Calculated properties

crystal & case & method & remark & core-level Zr 3d5/2 binding-energy shift (relative to Zr bonded to 4 N in gaseous Zr(NEtMe)4) [eV] & initial-state part of the Zr 3d5/2 shift (relative to Zr bonded to 4 N in gaseous Zr(NEtMe)4) [eV] & final-state (screening) part of the Zr 3d5/2 shift (relative to Zr bonded to 4 N in gaseous Zr(NEtMe)4) [eV] \\
\hline
amorphous InGaZnO4 with 6.9 OH per nm² & Zr atom (in C6H17N2OZr; bonded to 2 N and O, and to 2 O of the surface) of the adsorbed product of the step O-Zr(NEtMe)3* + H2O → O-Zr(NEtMe)2(OH)* + HNEtMe (earlier: Zr(NEtMe)4 binds at O-H and loses NEtMe as HNEtMe), coverage 0.86 per nm² & r2SCAN ΔSCF on r2SCAN+rVV10 geometries & not checked against measurements; one small patch, and a learned potential made the glass; the surface is metastable, as it has a lower form; the product may have lower forms; less sure for a transition metal in a compound & 0.63 & 1.14 & -0.51 \\